Simulation summary

hydrogenated amorphous silicon carbide (SiC:H) with 42% H (modelled as Si40C44H60), reaction Si-CH3 + H2O → Si-OH + CH4 of one molecule with one Si-CH3 bond, at one 1.85 Å bond picked for a low transition state, with the attacked Si bonded to 4 C, and the leaving C to 3 H and 1 Si at angles of 105°, 111° and 116° to the bond / rev-vdW-DF2 on r2SCAN+rVV10 geometries (remark: barely checked against measurements; the glass is a bond-switching model; probably about 0.2 eV too low, to judge by coupled cluster on molecules) / transition-state energy (relative to the free gas and the empty glass) 1.61 eV / activation barrier (from the molecule's lowest state beside the bond) 2.05 eV
clean (100) surface of TiN, reaction MoCl5 → MoCl4* + Cl* at a full inhibitor layer of butanal (bound by butanal → C4H7O* + ½ H2; 5.6 per nm²), less one molecule per cell,, simulation cell cross-section 1.78 nm² / rev-vdW-DF2//r2SCAN+rVV10 (remark: not checked against measurements; from a constrained structure, not a true saddle) / transition-state energy (relative to the separated reactants) -0.67 eV / shift of the transition-state energy by the inhibitor (inhibited less uninhibited surface, each at its best site) 4.15 eV
amorphous-phase Al2O3, reaction Al-O + H2 → Al-H + H-O of one molecule with one Al-O bond, on average for 3 bonds taken as representative / r2SCAN+rVV10 (remark: barely checked against measurements; a learned potential made the glass; probably about 0.2 eV too low, to judge by coupled cluster on molecules; the search is unsure in glasses with a metal; many such bonds gave no path; at some sites the attacked bond doesn't fully break; at some sites a higher saddle may lie on the way) / transition-state energy (relative to the free gas and the empty glass) 2.72 eV
bare W(110), reaction [C6H5N]H* + Hf(OiPr)4 → [C6H5N]Hf(OiPr)3* + iPrOH (Hf(OiPr)4 = tetraisopropoxohafnium) at a full inhibitor layer of aniline (bound by aniline → C6H6N* + ½ H2; 2.0 per nm²), 1.48 nm² cell / optB88-vdW//r2SCAN+rVV10 (remark: not checked against measurements) / transition-state energy (relative to the separated reactants) -1.29 eV / activation barrier (from the adsorbed state) 0.73 eV / reaction energy (from the separated reactants to the adsorbed products) -1.45 eV / reaction energy (from the separated reactants to the separated products) -1.27 eV
bare Ru(0001), reaction Ru(cymene)(chd) → Ru(cymene)* + chd* (Ru(cymene)(chd) = (1,3-cyclohexadiene)(p-cymene)ruthenium) at a full inhibitor layer of acetic acid (bound by AcOH → C2H3O2* + ½ H2; 7.6 per nm²), 1.57 nm² cell / rev-vdW-DF2//r2SCAN+rVV10 (remark: not checked against measurements; a surface atom is drawn up, over an unknown barrier; from a constrained structure, not a true saddle; the inhibitors move aside, over an unknown barrier) / transition-state energy (relative to the separated reactants) 6.69 eV / activation barrier (from the adsorbed state) 7.17 eV / shift of the transition-state energy by the inhibitor (inhibited less uninhibited surface, each at its best site) 8.90 eV
bare Mo(110), reaction Mo(CO)6 → Mo(CO)5* + CO* at a full inhibitor layer of butanethiol (bound by BuSH → C4H9S* + ½ H2; 5.9 per nm²), 1.54 nm² cell / r2SCAN+rVV10 (remark: not checked against measurements; a higher saddle may lie on the way; the inhibitors move aside, over an unknown barrier; the top may be a constrained point on the way into the layer) / transition-state energy (relative to the separated reactants) 1.32 eV / shift of the transition-state energy by the inhibitor (inhibited less uninhibited surface, each at its best site) 6.63 eV
amorphous TiO2 surface with an OH density of 4.1 nm⁻², reaction [C4H10O3P]H* + HfCl4 → [C4H10O3P]HfCl3* + HCl at a full inhibitor layer of butylphosphonic acid (bound by BuPO3H2 + OH* → PC4H10O3* + H2O; 3.4 per nm²), less one molecule per cell,, simulation cell cross-section 1.46 nm² / rev-vdW-DF2//r2SCAN+rVV10 (remark: not checked against measurements; an unconfirmed saddle; one patch of a glass that a learned potential made; the reference layer relaxed to a lower form) / transition-state energy (relative to the separated reactants) -0.53 eV / activation barrier (from the adsorbed state) 0.65 eV
amorphous SiO2 surface with an OH density of 4.1 nm⁻², reaction O-H* + MoOF4 → O-MoOF3* + HF at a full inhibitor layer of bis(dimethylamino)dimethylsilane (bound by SiMe2(NMe2)2 + H* → SiC4H12N* + C2H7N; 2.1 per nm²), simulation cell cross-section 1.45 nm² / rev-vdW-DF2//r2SCAN+rVV10 (remark: not checked against measurements; one patch of a glass that a learned potential made; the slab has a lower form) / transition-state energy (relative to the separated reactants) 0.34 eV / activation barrier (from the adsorbed state) 1.25 eV / shift of the transition-state energy by the inhibitor (inhibited less uninhibited surface, each at its best site) 0.78 eV / reaction energy (from the separated reactants to the adsorbed products) 0.18 eV / reaction energy (from the separated reactants to the separated products) 0.28 eV
amorphous Si36N22C28H54 (SiCN:H, [H] = 39 at.%), reaction Si-H + H2S → Si-SH + H2 of one molecule with one Si-H bond, at one 1.49 Å bond picked as typical, with the attacked Si bonded to H at 1.49, N at 1.73, N at 1.78 and C at 1.95 Å, and the leaving H to 1 Si / rev-vdW-DF2 on r2SCAN+rVV10 geometries (remark: barely checked against measurements; the glass is a bond-switching model; probably about 0.2 eV too low, to judge by coupled cluster on molecules) / transition-state energy (relative to the free gas and the empty glass) 1.73 eV / activation barrier (from the molecule's lowest state beside the bond) 2.21 eV
amorphous HfO2 surface with an OH density of 6.7 nm⁻², reaction O-H* + Hf(NEtMe)4 → O-Hf(NEtMe)3* + HNEtMe (Hf(NEtMe)4 = tetrakis(ethylmethylamido)hafnium) at a full inhibitor layer of acetic acid (bound by AcOH + OH* → C2H3O2* + H2O; 6.7 per nm²), less one molecule per cell,, simulation cell cross-section 1.19 nm² / ωB97M-V//r2SCAN+rVV10 (remark: not checked against measurements; a surface atom is drawn up, over an unknown barrier; from a constrained structure, not a true saddle; one patch of a glass that a learned potential made; the true top may be higher) / transition-state energy (relative to the separated reactants) -0.12 eV / shift of the transition-state energy by the inhibitor (inhibited less uninhibited surface, each at its best site) 2.13 eV
hydroxylated (-111) surface of monoclinic ZrO2, with 4.5 bridging OH groups per nm², reaction EtOH → OEt* + H* (by O-H scission; EtOH = ethanol), simulation cell cross-section 1.33 nm² / HSE06-D3(BJ)//r2SCAN+rVV10 (remark: r2SCAN+rVV10 missed its lab check on barriers; a lower path may exist) / transition-state energy (relative to the separated reactants) -0.97 eV
Si22C22O33H66 model of organosilicate glass (SiCOH) with a methyl-to-silicon ratio of 1, reaction Si-CH3 + HF → Si-F + CH4 of one molecule with one Si-CH3 bond, scissile bond of 1.86 Å chosen to give a low-energy transition structure, attacked Si center bearing 2 O and 2 C, departing C bearing 3 H and 1 Si, angled 110°, 111° and 112° from that bond / r2SCAN+rVV10 (remark: barely checked against measurements; the glass is a bond-switching model; probably about 0.2 eV too low, to judge by coupled cluster on molecules) / transition-state energy (relative to the free gas and the empty glass) 1.22 eV / activation barrier (from the molecule's lowest state beside the bond) 1.75 eV
a-Si3N4 with an areal density of 4.3 per nm² for NH2 and 4.3 per nm² for NH, reaction Mo(CO)6 → Mo(CO)5* + CO at a full inhibitor layer of acetylacetone (enol) (bound by Hacac + NH2* → C5H7O2* + NH3; 3.4 per nm²), less one molecule per cell,, simulation cell cross-section 1.16 nm² / ωB97M-V//r2SCAN+rVV10 (remark: not checked against measurements; from a constrained structure, not a true saddle; its edge-sharing tetrahedra may be unusually reactive; one patch of a glass that a learned potential made; the slab has a lower form) / transition-state energy (relative to the separated reactants) 1.17 eV / activation barrier (from the adsorbed state) 1.89 eV / shift of the transition-state energy by the inhibitor (inhibited less uninhibited surface, each at its best site) 0.60 eV
mono-Cl-terminated Si(100)-(2×1) (one Cl bonded to each dimer atom), etch step Cl(g) → Cl (on the site's own Si), with the surface's Ge-Si (the named bond) parted (the first reaction of Cl• near the Si-Ge back bond of (*Ge)(*Si)SiCl2; once the site has reacted with 1 Cl2; Ge in place of one of the site's Si neighbours), 1.18 nm^2 surface supercell / RPBE//r2SCAN+rVV10 (remark: r2SCAN+rVV10 missed its lab check on barriers; another bond may react more easily; includes the strain of a crowded layer; semilocal DFT tends to lower or remove radicals' barriers; the path was followed in a higher electronic state; the saddle may be that of another motion; without the halogen atom's spin-orbit coupling) / transition-state energy (relative to the separated reactants) 0.08 eV
amorphous silicon oxyfluoride (SiOF) whose F atomic fraction is 7% (represented by Si36F8O68), reaction Si-O + NH3 → Si-NH2 + H-O of one molecule with one Si-O bond, one typical bond, r = 1.62 Å, θ(Si–O–Si) = 150°, nearest neighbors of attacked Si: 4 O, of leaving O: 2 Si / r2SCAN+rVV10 (remark: barely checked against measurements; the glass is a bond-switching model; probably about 0.2 eV too low, to judge by coupled cluster on molecules) / transition-state energy (relative to the free gas and the empty glass) 1.46 eV / activation barrier (from the molecule's lowest state beside the bond) 1.87 eV
clean (111) facet of Cu, reaction [C4H9N]H* + RuO4 → [C4H9N]ORuO2(OH)* at a full inhibitor layer of butylamine (bound by BuNH2 → C4H10N* + ½ H2; 6.1 per nm²), simulation cell cross-section 1.48 nm² / optB88-vdW//r2SCAN+rVV10 (remark: not checked against measurements; an unconfirmed saddle) / transition-state energy (relative to the separated reactants) 0.46 eV